We ran transition-state theory on rev-vdW-DF2//r2SCAN+rVV10 (no better than guessing on published processes) on the initial uptake of AlCl3 after the inhibitor (dimethylamino)trimethylsilane (100 Pa; a layer with a one-molecule gap in each cell wherever it stays) on bare W(110) versus amorphous Si3N4 with 4.3 NH2 and 4.3 NH per nm² (p_precursor = 10 Pa) (remark: this method missed its lab check on sticking probabilities; first steps on ideal surfaces, not a film's selectivity; one patch of a glass that a learned potential made; the slab has a lower form; this approach missed its lab check on selectivity; uptake on Si3N4 may be too high; uptake on W(110) may be too high) and found that its log10 of the uptake rate ratio of W(110) to Si3N4 at 150 °C is 0.0, its log10 of the uptake rate ratio of W(110) to Si3N4 at 250 °C is 0.0 and its log10 of the uptake rate ratio of W(110) to Si3N4 at 350 °C is 0.0.